{"compound": "Sr4ZnIn2", "space_group": "R-3m", "method": "r2SCAN", "ρλ along the worst axis [×10⁻¹⁶ Ω m²]": 42.5, "degree of transport spin polarisation [%]": -16}